With OFR2, we obtain for trigonal KRhTe2 (space group P-3m1, No. 164) a mean electron effective mass of 0.28 m_e. Calculations on monoclinic LuInSi2O7 (space group C2, No. 5) with MACE-MPA-0 (machine-learned potential) yield a bulk modulus of 147 GPa. Calculations on tetragonal Zr2Cd (space group I4/mmm, No. 139) with SG4 yield a lowest optical phonon at the zone centre (negative if imaginary) of 102.1 cm⁻¹. With DFT (r2SCAN), we obtain for tetragonal Nb3Rh (space group P4/mmm, No. 123) a formation energy of -0.26 eV/atom. With r²SCANh, we obtain for tetragonal Mg4P2O (space group I4/mmm, No. 139) a theoretical band gap of 2.47 eV. Calculations on HfCoP (space group P-62m) with MACE-MPA-0 (machine-learned potential) yield a shear modulus (Hill average) of 94.94 GPa, a Young's modulus (Hill average) of 249.4 GPa, an elastic constant C11 of 308.1 GPa, an elastic constant C12 of 151.5 GPa, an elastic constant C13 of 182.7 GPa and an elastic constant C33 of 374.2 GPa. Calculations on Pt10SiGe (space group P-1) with DFT (r2SCAN) (remark: without LO-TO splitting) yield a highest zone-center phonon frequency of 416 cm-1. With DFT (r2SCAN), we obtain for hexagonal NbTiB4 (space group P6/mmm, No. 191) (with the lattice vectors of ZrTiB4) a density of states within about 0.2 eV of the Fermi level of 0.273 states/eV per atom, a Drude plasma energy (mean over directions) of 6.481 eV, a Drude plasma energy (in the basal plane) of 6.551 eV, a Drude plasma energy (along c) of 6.338 eV, a resistivity times mean free path, ρλ (mean over directions) of 9.175 10⁻¹⁶ Ω m² and a resistivity times mean free path, ρλ (in the basal plane) of 8.950 10⁻¹⁶ Ω m².